HSE06 run on 2H-MoTe₂, lanthanum dopant on a molybdenum site (La_Mo) finished: nearest-neighbour La–Te distance, charge state 0 = 3.01 angstrom, off-center distance of the La dopant, charge state 0 = 0.02 angstrom, nearest-neighbour La–Te distance, charge state -1 = 3.02 angstrom, off-center distance of the La dopant, charge state -1 = 0.04 angstrom, nearest-neighbour La–Te distance, charge state -2 = 3.00 angstrom, off-center distance of the La dopant, charge state -2 = 0.01 angstrom
DD-RSH-CAM run on ordered Mg₀.₇₅Cd₀.₂₅Te (P4̄3m, no. 215), lanthanum dopant on a cadmium site (La_Cd), ordered phase of the alloy (remark: this charge state isn't settled) finished: nearest-neighbour La–Te distance, charge state +1 = 3.05 angstrom, off-center distance of the La dopant, charge state +1 = 0.02 angstrom, nearest-neighbour La–Te distance, charge state 0 = 3.10 angstrom, off-center distance of the La dopant, charge state 0 = 0.05 angstrom, nearest-neighbour La–Te distance, charge state -1 = 3.07 angstrom, off-center distance of the La dopant, charge state -1 = 0.40 angstrom